When tungsten replacing copper (W(Cu)) in L10 AuCu (space group P4/mmm, #123) (substitution level 1/16) is calculated with r2SCAN+SOC, the density of states within about 0.4 eV of the Fermi level is 0.363 states/eV per atom.
We ran hybrid DFT (HSE06) on Ge3Ni2O8(100) (space group C2/m, #12) (slab thickness = 14.1 Å) and found that its ionization potential is 6.48 eV.
When platinum replacing ruthenium (Pt(Ru)) in orthorhombic ruthenium diboride (substitution level 1/8) is calculated with GAM, the substitution energy is 2.17 eV.
When Sr4Pd3Au5Sn2Ge6 (space group Fmm2) is calculated with hybrid DFT (HSE06) (remark: doubtful: it includes the strain energy of another functional's geometry), the formation energy is -0.59 eV/atom.
We ran PET-OMAD-S (machine-learned potential) on the (001) surface of Pt2AuAg8 (space group C2/m) (18.3 Å film) and found that its surface energy is 1.57 J/m2.
When the neutral selenium vacancy (V(Se)) (site 8 of 8) in Mo2Se8TaW (space group Cm, #8) (calculated in a cell of 24 atoms) is calculated with hybrid DFT (HSE06), the density of states within about 0.4 eV of the Fermi level is 0.122 states/eV per atom.
We ran DFT (PBEsol) on the neutral iron vacancy (V(Fe)) (site 2 of 3) in B6Fe5Ni (space group Amm2, #38) (calculated in a cell of 36 atoms) and found that its density of states within about 0.4 eV of the Fermi level is 0.691 states/eV per atom, its spin polarisation near the Fermi level is -37.49 %, its net spin moment of the cell is 10.68 μB and its largest spin moment on one atom is 1.070 μB.
When BaBr2O6 (space group C2/c, #15) is calculated with DFT (r2SCAN), the shortest distance between two atoms is 1.654 Å.
We ran DFT (r2SCAN) on the neutral niobium vacancy (V(Nb)) in Nb2Ti3 (space group I4/mmm, #139) (calculated in a cell of 25 atoms) and found that its density of states within about 0.4 eV of the Fermi level is 1.226 states/eV per atom.
We ran HSEsol on ZrMnZnCu3 (space group R3m) and found that its density of states within about 0.4 eV of the Fermi level is 0.304 states/eV per atom, its spin polarisation near the Fermi level is -57.30 % and its largest spin moment on one atom is 4.378 μB.
We ran PET-OMat-S (machine-learned potential) on AlCaMgPt2 (space group I-4m2, #119) and found that its shear modulus (Hill average) is 27.80 GPa, its Young's modulus (Hill average) is 75.38 GPa, its elastic constant C11 is 107.5 GPa, its elastic constant C12 is 66.40 GPa, its elastic constant C13 is 75.27 GPa and its elastic constant C33 is 148.4 GPa.
When Br2ClY (space group C2/m, #12) is calculated with HLE17, the hole mass (harmonic mean over directions) is 1.980 m_e.
We ran hybrid DFT (HSE06) on AsGa2In2N3(11-20) (space group P3m1, #156) (slab thickness = 3.5 Å) (remark: doubtful: it includes the strain energy of another functional's geometry) and found that its surface energy is 0.56 J/m2.
We ran DFT (PBEsol) on a neutral native copper interstitial (Cu(i)) in CuNiSiSr (space group P-6m2, #187) (calculated in a cell of 32 atoms) and found that its density of states within about 0.4 eV of the Fermi level is 0.488 states/eV per atom.
When a two-dimensional crystal of ZrS3 (zirconium trisulfide) (space group P2_1/m, #11) (2 ML) is calculated with PET-OMat-S+D3(BJ) (machine-learned potential), the cleavage energy is 0.38 J/m2.
We ran r2SCAN+SOC on tantalum replacing molybdenum (Ta(Mo)) (8-fold site) in Mo4Nb3W (space group P4/mmm, #123) (x_Ta = 12.5%) and found that its density of states within about 0.4 eV of the Fermi level is 0.600 states/eV per atom.